Calculated properties

1. LiVP2O7 (#5): r2SCAN+U crystal density 3.31 g cm⁻³, signed distance to the hull of all other phases (positive above) 8 meV/atom
2. NiIn2O5 (P-1): r2SCAN+U crystal density 6.40 g cm⁻³, signed distance to the hull of all other phases (positive above) 121 meV/atom, DOS(E_F) 0.29 per eV per atom
3. Pb2InSbTe4 (#166): r2SCAN+rVV10 crystal density 7.27 g cm⁻³, signed distance to the hull of all other phases (positive above) 72 meV/atom, E_coh 3.03 eV atom⁻¹, DOS(E_F) 0.04 per eV per atom
4. Al3Si4Sb3 (#143): r2SCAN+rVV10 crystal density 3.63 g cm⁻³, signed distance to the hull of all other phases (positive above) 54 meV/atom, E_coh 3.98 eV atom⁻¹
5. Ba10Ni5O17 (C2/m): DFT (r2SCAN) crystal density 6.26 g cm⁻³, signed distance to the hull of all other phases (positive above) 13 meV/atom, E_coh 5.11 eV atom⁻¹, DOS(E_F) 0.21 per eV per atom
6. Cr2RuS5 (#9): r2SCAN+rVV10 crystal density 4.66 g cm⁻³, E_coh 4.42 eV atom⁻¹, DOS(E_F) 0.279 per eV per atom
7. Zn3Be3Se4S2 (#8): DFT (r2SCAN) crystal density 4.45 g cm⁻³, E_coh 3.60 eV atom⁻¹
8. PdIn2Se4 (I4/mmm): r2SCAN+rVV10 crystal density 6.58 g cm⁻³, signed distance to the hull of all other phases (positive above) 156 meV/atom, E_coh 3.37 eV atom⁻¹, DOS(E_F) 0.26 per eV per atom
9. AlWO5 (#4): r2SCAN+rVV10 crystal density 6.41 g cm⁻³, signed distance to the hull of all other phases (positive above) 47 meV/atom, E_coh 6.26 eV atom⁻¹
10. Y3GaO6 (P21/m): DFT (r2SCAN) crystal density 5.53 g cm⁻³, E_coh 6.65 eV atom⁻¹
11. Mg7B (#164): DFT (r2SCAN) crystal density 1.88 g cm⁻³, signed distance to the hull of all other phases (positive above) 7 meV/atom, E_coh 2.30 eV atom⁻¹, DOS(E_F) 0.31 per eV per atom
12. BF3 (#92): r2SCAN+rVV10 crystal density 2.23 g cm⁻³, signed distance to the hull of all other phases (positive above) -1084 meV/atom, E_coh 5.21 eV atom⁻¹ [lab value: BF3 (phase not stated): density = 1.87 g/cm³ (143 K, solid, relative density)]
13. BiSnCl5 (#4): r2SCAN+rVV10 crystal density 4.57 g cm⁻³, signed distance to the hull of all other phases (positive above) 18 meV/atom, E_coh 3.00 eV atom⁻¹
14. CuSc2O3(TeO3) (Pbca): r2SCAN+rVV10 crystal density 5.09 g cm⁻³, signed distance to the hull of all other phases (positive above) 88 meV/atom, E_coh 5.62 eV atom⁻¹
15. La2MoO6 (#165): SCAN crystal density 6.97 g cm⁻³
16. K2SnSi3O9 (#146): DFT (r2SCAN) crystal density 3.19 g cm⁻³, signed distance to the hull of all other phases (positive above) -51 meV/atom, E_coh 5.63 eV atom⁻¹